Computed values

Within r2SCAN, Ba₂Ac₂CuGa₃ (space group No. 25) is found to have a ρ_calc of 6.53 g/cm^3, an E_hull (compound itself excluded from the hull) of 64 meV atom⁻¹, an E_coh of 3.34 eV per atom and a DOS at EF of 0.61 per eV per atom.

Within r2SCAN, Li₂MgGeO₄ (space group No. 91) is found to have a ρ_calc of 4.16 g/cm^3, an E_hull (compound itself excluded from the hull) of 30 meV atom⁻¹ and an E_coh of 4.84 eV per atom.

Within r2SCAN, NaAcSe₂ (space group No. 166) is found to have a ρ_calc of 5.55 g/cm^3, an E_hull (compound itself excluded from the hull) of -30 meV atom⁻¹ and an E_coh of 4.43 eV per atom.

Within r2SCAN+D4, ZrO(TeO₃) (space group No. 14) is found to have a ρ_calc of 6.02 g/cm^3 and an E_hull (compound itself excluded from the hull) of 33 meV atom⁻¹.

Within r2SCAN, LaRu2RhB2 (space group Cmmm) is found to have a ρ_calc of 9.51 g/cm^3, an E_hull (compound itself excluded from the hull) of 12 meV atom⁻¹, an E_coh of 6.29 eV per atom and a DOS at EF of 0.47 per eV per atom.

AcCuSn (space group No. 194) was studied in r2SCAN, where its ρ_calc equals 8.27 g/cm^3, its E_hull (compound itself excluded from the hull) equals -40 meV atom⁻¹, its E_coh equals 4.19 eV per atom and its DOS at EF equals 0.18 per eV per atom.

Within r2SCAN, PdTlPb (space group No. 69) is found to have a ρ_calc of 12.40 g/cm^3, an E_hull (compound itself excluded from the hull) of 6 meV atom⁻¹, an E_coh of 3.19 eV per atom and a DOS at EF of 0.39 per eV per atom.

Within r2SCAN+rVV10, Au₃InPb (space group No. 164) is found to have a ρ_calc of 13.54 g/cm^3, an E_coh of 3.53 eV per atom and a DOS at EF of 0.319 per eV per atom.

Within PBE, NpAuPb (space group F-43m) is found to have a ρ_calc of 12.69 g/cm^3, an E_hull (compound itself excluded from the hull) of 109 meV atom⁻¹, an E_coh of 3.77 eV per atom and a DOS at EF of 0.42 per eV per atom.

B₂AsP (space group No. 33) was studied in r2SCAN+rVV10, where its ρ_calc equals 4.21 g/cm^3, its E_hull (compound itself excluded from the hull) equals 20 meV atom⁻¹ and its E_coh equals 5.09 eV per atom.

Within r2SCAN, Pd₆Ge₂P (space group No. 174) is found to have a ρ_calc of 10.14 g/cm^3, an E_coh of 4.48 eV per atom and a DOS at EF of 0.182 per eV per atom.

Within r2SCAN, CaAl2O4 (space group P21/m) is found to have a ρ_calc of 3.63 g/cm^3, an E_hull (compound itself excluded from the hull) of -12 meV atom⁻¹ and an E_coh of 6.27 eV per atom. As measured, CaAl2O4 (P21/c) has a density of 2.98 g/cm³.

Within r2SCAN, ZrPt₂Zn (space group No. 225) is found to have a ρ_calc of 13.70 g/cm^3, an E_hull (compound itself excluded from the hull) of 79 meV atom⁻¹, an E_coh of 5.53 eV per atom and a DOS at EF of 0.46 per eV per atom.

CuGa₅Se₈ (space group No. 111) was studied in r2SCAN+rVV10, where its ρ_calc equals 5.29 g/cm^3, its E_hull (compound itself excluded from the hull) equals 0 meV atom⁻¹ and its E_coh equals 3.58 eV per atom.

Within r2SCAN, LiPdH (space group No. 123) is found to have a ρ_calc of 6.34 g/cm^3, an E_hull (compound itself excluded from the hull) of -6 meV atom⁻¹, an E_coh of 3.09 eV per atom and a DOS at EF of 0.17 per eV per atom.

Within r2SCAN, Lu₂O₂(SO₄) (space group No. 15) is found to have a ρ_calc of 7.87 g/cm^3, an E_hull (compound itself excluded from the hull) of -12 meV atom⁻¹ and an E_coh of 6.07 eV per atom.

Within r2SCAN, Ir₂ZnB₂ (space group No. 139) is found to have a ρ_calc of 13.54 g/cm^3, an E_hull (compound itself excluded from the hull) of 97 meV atom⁻¹, an E_coh of 5.85 eV per atom and a DOS at EF of 0.08 per eV per atom.

Within r2SCAN+rVV10, enargite-type Cu₃PS₄ is found to have a ρ_calc of 4.29 g/cm^3, an E_hull (compound itself excluded from the hull) of -70 meV atom⁻¹ and an E_coh of 3.91 eV per atom.

Within r2SCAN, LuMo₂CN₂ (space group No. 194) is found to have a ρ_calc of 10.31 g/cm^3, an E_hull (compound itself excluded from the hull) of 122 meV atom⁻¹, an E_coh of 6.30 eV per atom and a DOS at EF of 0.23 per eV per atom.

Within r2SCAN+rVV10, AgPb2Se6 (space group I4/mcm) is found to have a ρ_calc of 7.36 g/cm^3, an E_hull (compound itself excluded from the hull) of 75 meV atom⁻¹, an E_coh of 3.09 eV per atom and a DOS at EF of 0.55 per eV per atom.

GdB₂C₂ (space group No. 127) was studied in r2SCAN, where its ρ_calc equals 6.44 g/cm^3, its E_hull (compound itself excluded from the hull) equals -69 meV atom⁻¹, its E_coh equals 6.84 eV per atom and its DOS at EF equals 0.18 per eV per atom.

Within PBE, BaAg₂Ge₂ (space group No. 139) is found to have a ρ_calc of 7.04 g/cm^3, an E_hull (compound itself excluded from the hull) of -18 meV atom⁻¹, an E_coh of 3.23 eV per atom and a DOS at EF of 0.37 per eV per atom.

Within r2SCAN, CaMgF₄ (space group No. 88) is found to have a ρ_calc of 3.14 g/cm^3, an E_hull (compound itself excluded from the hull) of 56 meV atom⁻¹ and an E_coh of 5.20 eV per atom.

CuScS₂ (space group No. 156) was studied in r2SCAN, where its ρ_calc equals 3.96 g/cm^3 and its E_coh equals 4.95 eV per atom.